compound & system & functional & remark & result \\
\hline
a-InGaZnO$_4$ cooled at a rate of 270 × 10¹² K/s & In atom (bonded to 5 O at 2.14 to 2.20 Å), defect-free quenched configuration #2 & r2SCAN & such values missed their lab check, which had only other elements; a learned potential made the glass & C_Q(¹¹⁵In) 298 MHz; electric-field-gradient (EFG) asymmetry η 0.47 \\
amorphous In2O3 & In atom (bonded to 6 O; 2.78 Å from the defect) at interstitial H (charge +1; as a hydroxyl; nearest metals In at 2.6 Å, In at 2.8 Å, In at 2.9 Å, In at 3.2 Å and In at 3.3 Å) & LAK on r²SCAN geometries & such values missed their lab check, which had only other elements; a learned potential made the glass & C_Q(¹¹⁵In) -221 MHz \\
amorphous In-Ga oxide (In:Ga = 3:1) & In atom (bonded to 6 O at 2.10 to 2.60 Å), defect-free, quenched sample 2 & HSE06 on r²SCAN geometries & such values missed their lab check, which had only other elements; a learned potential made the glass & C_Q(¹¹⁵In) 239 MHz \\
a-InGaZnO (In:Ga:Zn = 2:1:1) & In atom (bonded to 5 O; 3.73 Å from the defect) at interstitial H (charge -1; as a hydroxyl; nearest metals Zn at 2.5 Å, Zn at 2.6 Å, Ga at 2.7 Å, In at 2.8 Å and Ga at 3.0 Å) & LAK on r²SCAN geometries & such values missed their lab check, which had only other elements; a learned potential made the glass; the structure isn't a minimum in HSE06; metals trap two of the electrons, and in HSE06 such forms are almost never as stable as charge +1; includes a lasting rearrangement of the glass & C_Q(¹¹⁵In) -244 MHz \\